First-principles data

Crystal, Case, Method, Nearest-neighbor Ag-S distance (charge state -2) [Å], "Ag off-site displacement, q = -2 [Å]", Nearest-neighbor Ag-S distance (charge state -4) [Å], "Ag off-site displacement, q = -4 [Å]"
stibnite Sb2S3, "substitutional Ag impurity at the Sb site (AgSb), Wyckoff position 4c, coordinated by 6 S at an average distance of 2.84 Å", r²SCAN+rVV10, 2.55, 0.64, 2.44, 1.30